{"formula": "(101̄0)-oriented Mg₃Y₂Au₄ surface", "sg": "No. 164", "case": "16.4 Å film", "xc": "DFT-LDA", "remark": "doubtful: the cells may differ in a second way, such as a distortion that only some of them made, so their differences needn't come from the stated change", "near-Fermi-level density of states (DOS, window half-width ≈ 0.2 eV) [states/eV per atom]": 0.541}
{"formula": "AgGeSiP₃", "sg": "No. 8", "case": "iron atom occupying a germanium lattice site, 25% Fe", "xc": "WC", "near-Fermi-level density of states (DOS, window half-width ≈ 0.4 eV) [states/eV per atom]": 0.249, "spin polarisation of the electronic states near the Fermi level [%]": 2.97}
{"formula": "spinel GeCu₂O₄", "sg": "No. 141", "case": "cobalt atom occupying a copper lattice site, 1 in 8", "xc": "rev-vdW-DF2+U", "remark": "not the ground state", "cell spin magnetic moment [μ_B]": 10, "maximum spin magnetic moment on a single atom [μ_B]": 2.723}
{"formula": "(112̄0)-oriented Nb₄InC₂Bi surface", "sg": "No. 187", "case": "6.5 Å film", "xc": "DFT (r2SCAN)", "surface energy [J/m^2]": 1.84}